Calculated properties

Compound; Case; Method; Remark; Result
aqueous Si-O scission with H2SO4 as the etching species (Si(OSiH3)2F-OSiH3 cluster for SiO2); 3 extra explicit H2O, [preassociated etchant] = 1 M, associative mechanism; ωB97M-V/C-PCM//B3LYP-D4; this method missed its lab check; "Gibbs free energy barrier at 25 °C (largest rise from the reactants or any preceding minimum) 77.8 kJ/mol; log10(k_Eyring/s⁻¹) per bond at 25 °C with 1 mol/L pre-associated etchant -0.8"
beta-Si3N4; complex formed by C on the Si site and the Si vacancy, charge -4, C1 symmetry, local vibrational mode: the 2nd highest of 2 found about its light atoms, in a phonon gap; DFT (r2SCAN); "the structure may be metastable in r2SCAN; further local modes may be missing; may lie within the host's longitudinal optical band"; angle between the c axis and the displacement of the defect C atom 66 degrees
interstitial Co atom in borosilicate glass with a B:Si ratio of 4:15; charge state q = 0, lowest-energy site per supercell, averaged over supercells; HSE06 on r2SCAN geometries; "not checked against measurements; the glass is a bond-switching model"; insertion energy relative to an isolated Co atom -0.39 eV
otherwise hydrogen-terminated Si(001) 2x1 surface; "reaction BH2* + H* → BH* + H2(g) (elimination from an adsorbed fragment; the group's H leaves with the other site's H) at the two atoms of one dimer (Si-BH2 and Si-H), slab model with a 2.36 nm² lateral cell"; r2SCAN+rVV10; "not checked against measurements; the path's product lies well above the lowest"; reverse barrier from the adsorbed products 0.52 eV
Cl solute at a Σ27 [1-10](115) symmetric tilt GB in FCC Cu; substitutional at a Cu site 2.0 Å from the GB plane, one solute per 1.00 nm²; DFT (r2SCAN); this method missed its lab check; segregation energy relative to a substitutional site in bulk Cu (negative = favorable segregation) -0.49 eV
gaseous SbH2; name: antimony dihydride; ωB97M-V//ωB97X-D3(BJ); -; "Sb 5p weight in the excess-electron MO of the relaxed anion 99 %; rms radius of the anion orbital holding the extra electron after geometry relaxation 2.0 Å"
α-cristobalite SiO2(101) surface with 4.9 NH2/nm²; band of the symmetric C-H stretch of CH3 bonded to N (2 modes per cell) at the reacting site after the step N-H* + Hf(NEtMe)4 → N-Hf(NEtMe)3* + HNEtMe, computational cell 1.6 nm² in area; DFT (PBEsol); "not checked against measurements; one of several forms of this termination; the product may have lower forms"; infrared intensity I⊥ (per cell, field perpendicular to the surface plane) 100 km/mol
OSG (SiCOH) with two methyl groups per three Si atoms (modeled as Si27C18O45H54); reaction Si-CH3 + H2 → Si-H + CH4 of one molecule with one Si-CH3 bond, scission of one 1.84 Å bond chosen for its low-energy product, with 3 O and 1 C around the attacked silicon and 3 H and 1 Si around the leaving carbon, whose other bonds lie 107°, 112° and 113° from it; r2SCAN+rVV10; "this method missed its lab check on reaction energies; the glass is a bond-switching model"; reaction energy (relative to the gas-phase molecule and pristine glass, by-product in the gas phase, negative if exothermic) -0.15 eV